When Ti2SiGe in P2/m ((001) biaxial strain, ε = +1.5%) is calculated with WC, the D(E) averaged from about 0.2 eV below to about 0.2 eV above EF is 0.567 states/eV per atom. We ran TPSS on intermetallic AgAu4In in P-6m2 and found that its D(E) averaged from about 0.2 eV below to about 0.2 eV above EF is 0.279 states/eV per atom. We ran GGA-PBE on Ta2NbSi6 in C222 and found that its D(E) averaged from about 0.2 eV below to about 0.2 eV above EF is 0.371 states/eV per atom. We ran GGA-PBEsol on Ti2ZrMoC4 (titanium zirconium molybdenum carbide) in C2/m (-1.5% equibiaxial strain in (001), other strain components zero) and found that its D(E) averaged from about 0.2 eV below to about 0.2 eV above EF is 0.337 states/eV per atom. We ran r²SCAN on Ta2NbGe6 (tantalum niobium germanide) in C222 and found that its D(E) averaged from about 0.2 eV below to about 0.2 eV above EF is 0.368 states/eV per atom. When BaTaO3 (barium tantalum oxide) in Pm-3m (+2% equibiaxial strain in (111), other strain components zero) is calculated with r²SCAN, the D(E) averaged from about 0.2 eV below to about 0.2 eV above EF is 0.247 states/eV per atom, the energy relative to the unstrained structure is 13.80 meV/atom and the average in-plane normal stress (+ tensile, − compressive) is 8.085 GPa. We ran rSCAN on Zr2InC MAX phase in P63/mmc and found that its D(E) averaged from about 0.2 eV below to about 0.2 eV above EF is 0.271 states/eV per atom. We ran GGA-PBE on Mo2GeC in P-4m2 and found that its D(E) averaged from about 0.2 eV below to about 0.2 eV above EF is 0.632 states/eV per atom and its average electron speed at the Fermi level is 3.741 10⁵ m/s. When Pd4SiGe in P-6m2 is calculated with PW91, the D(E) averaged from about 0.2 eV below to about 0.2 eV above EF is 0.478 states/eV per atom. When cubic barium ruthenate is calculated with optB86b-vdW (remark: doubtful), the D(E) averaged from about 0.2 eV below to about 0.2 eV above EF is 0.669 states/eV per atom and the maximum spin magnetic moment on a single atom is 0.840 μ_B. When CuSiC in F-43m is calculated with TPSS, the D(E) averaged from about 0.2 eV below to about 0.2 eV above EF is 0.497 states/eV per atom and the average electron speed at the Fermi level is 6.421 10⁵ m/s. We ran GGA-PBEsol on CrSi2-type tantalum digermanide (uniaxially strained by +3% along [0001]) and found that its D(E) averaged from about 0.2 eV below to about 0.2 eV above EF is 0.432 states/eV per atom and its uniaxial stress (tension positive) is 10.62 GPa. We ran SCAN on intermetallic WMoIrPt in Pmm2 ([001] axis strained by +2%, remaining dimensions unchanged) and found that its D(E) averaged from about 0.2 eV below to about 0.2 eV above EF is 0.441 states/eV per atom, its average electron speed at the Fermi level is 6.013 10⁵ m/s, its energy relative to the unstrained structure is 11.23 meV/atom and its uniaxial stress (tension positive) is 11.79 GPa. When tungsten triselenide (WSe3) in P4/nmm is calculated with GGA-PBE (remark: doubtful: it relaxed to a cell whose proportions differ from the given one's by over 8%), the D(E) averaged from about 0.2 eV below to about 0.2 eV above EF is 0.301 states/eV per atom, the second-order elastic constant C11 is 66.22 GPa, the second-order elastic constant C12 is 40.25 GPa, the second-order elastic constant C13 is 1.33 GPa, the second-order elastic constant C33 is 3.39 GPa and the second-order elastic constant C44 is -0.75 GPa. When Co3NiCu in R3m is calculated with RPBE, the D(E) averaged from about 0.2 eV below to about 0.2 eV above EF is 0.909 states/eV per atom, the spin polarization near the Fermi level is -65.68 % and the maximum spin magnetic moment on a single atom is 1.636 μ_B. When intermetallic Mg7Mn in Fm-3m is calculated with r2SCAN+rVV10 (remark: not the ground state), the D(E) averaged from about 0.2 eV below to about 0.2 eV above EF is 0.560 states/eV per atom, the spin polarization near the Fermi level is -27.61 % and the maximum spin magnetic moment on a single atom is 4.170 μ_B.